Simulation summary

Calculations on Hf2CTe (P63/mmc) with r2SCAN yield a magnetic moment of 0.00 μB per atom. Calculations on tetragonal beryllium diphosphide (BeP2) (I41/amd, #141) with HSE06 yield a magnetic moment of 0.00 μB per atom. Calculations on tetragonal SiS4 (I41/amd, #141) with r2SCAN+rVV10 yield a magnetic moment of 0.00 μB per atom. Calculations on Cs2(HF2)Br (P4/mmm) with r2SCAN+rVV10 yield a magnetic moment of 0.00 μB per atom.